First-principles data

compound, system, method, remark, areal number density of film N to electrode W contacts [per nm²], shortest N(film)–W(electrode) distance [angstrom], mean interfacial bond length between film N and electrode W [angstrom], areal number density of film Sc to electrode W contacts [per nm²], shortest Sc(film)–W(electrode) distance [angstrom], mean interfacial bond length between film Sc and electrode W [angstrom]
short-circuited W(110)/wurtzite Al₀.₆₇Sc₀.₃₃N(0001)/W(110) capacitor, "8 cation planes thick, ordered alloy with zigzag chains of the rarer cation, bcc W strained to fit the film, abrupt single-domain model, with 1/3 N removed for each outermost cation at its top interface, polarized away from the top interface, at the interface that the polarization points away from", r2SCAN+rVV10, not checked against measurements, 13.3, 2.07, 2.31, 16.9, 2.63, 3.27